{"compound": "the product complex of the gas-phase ligand exchange Nb(C2H5)F4 + Zn(C2H5)2 → Nb(C2H5)2F3 + Zn(C2H5)F", "system": "singlet", "method": "ωB97M-V//ωB97X-D3(BJ)", "remark": "not checked against measurements", "H(298 K) − ΣH(free reactants, 298 K) [kJ/mol]": -45.6}
{"compound": "reactant complex of the gas-phase addition WO2Cl2 + SiH3N(CH3)2 → WO(N(CH3)2)(SiH3O)Cl2", "system": "multiplicity: singlet", "method": "r2SCAN-D4//ωB97X-D3(BJ)", "remark": "not checked against measurements", "H(298 K) − ΣH(free reactants, 298 K) [kJ/mol]": -67.3}
{"compound": "product complex of the gas-phase silylation Sn(N(CH3)2)4 + SiH4 → Sn(N(CH3)2)3(SiH3) + HN(CH3)2", "system": "multiplicity: singlet", "method": "PW6B95-D3(BJ)//ωB97X-D3(BJ)", "remark": "not checked against measurements", "H(298 K) − ΣH(free reactants, 298 K) [kJ/mol]": -58.4}
{"compound": "intermediate of the gas-phase ligand exchange In(CH3)3 + Al(N(CH3)2)3 → In(N(CH3)2)(CH3)2 + Al(N(CH3)2)2(CH3)", "system": "on the singlet surface, new bonds made with the old ones still present", "method": "PW6B95-D3(BJ)//ωB97X-D3(BJ)", "remark": "not checked against measurements", "H(298 K) − ΣH(free reactants, 298 K) [kJ/mol]": -98.9}
{"compound": "prereaction complex for gas-phase formation of Ni(OH)2 and HCl from Ni(OH)Cl and H2O by protonolysis", "system": "multiplicity = 3", "method": "PW6B95-D3(BJ)//ωB97X-D3(BJ)", "remark": "not checked against measurements", "H(298 K) − ΣH(free reactants, 298 K) [kJ/mol]": -69.8}
{"compound": "the reactant complex of the gas-phase oxidative addition Rh(acac) + SiHCl3 → RhH(SiCl3)(acac)", "system": "triplet; acac: acetylacetonate", "method": "ωB97M-V//ωB97X-D3(BJ)", "remark": "not checked against measurements; a ground state's spin is unsure", "H(298 K) − ΣH(free reactants, 298 K) [kJ/mol]": -65.5}
{"compound": "the reactant complex of the gas-phase reaction MoCp2 + Si(OH)(NH2)3 → MoH(OSi(NH2)3)Cp2", "system": "triplet; second reactant: a molecular model of a silanol on nitride; surface modeled: silicon nitride", "method": "r2SCAN-D4//ωB97X-D3(BJ)", "remark": "not checked against measurements", "H(298 K) − ΣH(free reactants, 298 K) [kJ/mol]": -31.2}
{"compound": "entrance-channel complex for gas-phase formation of Co(SiCl3)Cl from CoCl2 and SiCl2 by insertion", "system": "multiplicity = 4", "method": "PBE0-D3(BJ)//ωB97X-D3(BJ)", "remark": "not checked against measurements", "H(298 K) − ΣH(free reactants, 298 K) [kJ/mol]": -127.9}
{"compound": "reactant complex of the gas-phase abstraction Rh(MeCp)(chd) + NH2 → Rh(cyclo[CH2CHCHCHCHCH])(MeCp) + NH3", "system": "doublet; chd: 1,3-cyclohexadiene", "method": "PW6B95-D3(BJ)//ωB97X-D3(BJ)", "remark": "not checked against measurements", "H(298 K) − ΣH(free reactants, 298 K) [kJ/mol]": -83.8}
{"compound": "the reactant complex of the gas-phase protolysis Ta(CH3)3Cl2 + HI → Ta(CH3)2Cl2I + CH4", "system": "singlet", "method": "r2SCAN-D4//ωB97X-D3(BJ)", "remark": "not checked against measurements", "H(298 K) − ΣH(free reactants, 298 K) [kJ/mol]": -6.5}
{"compound": "intermediate formed when HBr oxidatively adds to Mo(CO)5 in the gas phase to afford MoHBr(CO)5", "system": "on the singlet surface, new bonds made with the old ones still present", "method": "PW6B95-D3(BJ)//ωB97X-D3(BJ) (ωB97X-V for some structures)", "remark": "not checked against measurements", "H(298 K) − ΣH(free reactants, 298 K) [kJ/mol]": -47.9}
{"compound": "the reactant complex of the gas-phase protolysis W(CH3O)Br4 + CH3OH → W(CH3O)2Br3 + HBr", "system": "doublet", "method": "PW6B95-D3(BJ)//ωB97X-D3(BJ)", "remark": "not checked against measurements; strong spin-orbit coupling is left out", "H(298 K) − ΣH(free reactants, 298 K) [kJ/mol]": -86.2}
{"compound": "prereaction complex for gas-phase formation of Hf(OH)2I2 and HI from Hf(OH)I3 and H2O by protonolysis", "system": "multiplicity: singlet", "method": "r2SCAN-D4//ωB97X-D3(BJ)", "remark": "not checked against measurements", "H(298 K) − ΣH(free reactants, 298 K) [kJ/mol]": -64.9}
{"compound": "encounter complex for gas-phase conversion of WHF5 and BH3 into WH2F4 and BH2F by ligand exchange", "system": "multiplicity: singlet", "method": "r2SCAN-D4//ωB97X-D3(BJ)", "remark": "not checked against measurements", "H(298 K) − ΣH(free reactants, 298 K) [kJ/mol]": -128.8}
{"compound": "the reactant complex of the gas-phase protolysis RuO(NH2)2F2 + NH3 → RuO(NH2)3F + HF", "system": "singlet", "method": "PBE0-D3(BJ)//ωB97X-D3(BJ)", "remark": "not checked against measurements", "H(298 K) − ΣH(free reactants, 298 K) [kJ/mol]": -27.0}
{"compound": "product complex of the vapor-phase ligand redistribution SnH3Cl + AlH3 → SnH4 + AlH2Cl", "system": "multiplicity: singlet", "method": "r2SCAN-D4//ωB97X-D3(BJ)", "remark": "not checked against measurements", "H(298 K) − ΣH(free reactants, 298 K) [kJ/mol]": -111.2}